Computed values

Calculations on Sr<sub>3</sub>Mg<sub>3</sub>CdLa (I4mm) with vdW-DF-cx (remark: doubtful: it includes the strain energy of another functional's geometry) yield a ΔE<sub>mix</sub> vs. P4/mmm Sr<sub>3</sub>Mg<sub>4</sub>La and P4/mmm Sr<sub>3</sub>Cd<sub>4</sub>La of 5.643 meV per atom.